DFT results

zinc blende ZnS, pair made of a hydrogen interstitial defect and a hydrogen interstitial defect, 0 charge state, point group D2d by DFT (r2SCAN) => H–H bond length at the defect (64-site supercell, single k-point) 0.742 Å, total spin magnetic moment 0 Bohr magnetons
CaF2 (space group Fm-3m), interstitial H next to interstitial H, charge 0, D3d symmetry by DFT (r2SCAN) => H-H bond distance at the defect site 0.729 Å, total spin magnetic moment 0 Bohr magnetons
zinc blende GaSb, pair made of a hydrogen interstitial defect and a hydrogen interstitial defect, charge state 0, C1 symmetry, close to Cs by DFT (r2SCAN) => H–H bond length at the defect (64-site supercell, single k-point) 0.753 Å, total spin magnetic moment 0 Bohr magnetons